DFT results

* freestanding (-111)-oriented monoclinic Hf0.5Zr0.5O2 (P21/c) thin film with a thickness of 6 cation layers, Hf and Zr in alternate planes, with 2 H2O taken up on each face, doped with 1 Ti for Hf per 44 Å² cell, dopants in the middle layers: LDA on r2SCAN+rVV10 geometries (remark: not checked against measurements) E_sol vs. TiO2 (rutile, consumed) and HfO2 (monoclinic, released) 0.345 eV per Ti
* free-standing (001) slab of antipolar orthorhombic (Pbca) HfO2 with 6 cation layers, 10.0 × 5.2 × 5.0 Å indexing cell, bare, 1 Hf replaced by Ti per 52 Å² cell, dopants in the top cation layer: one-shot HSE06 on r2SCAN+rVV10 orbitals and geometries (remark: not checked against measurements) E_sol vs. TiO2 (rutile, consumed) and HfO2 (monoclinic, released) -0.669 eV per Ti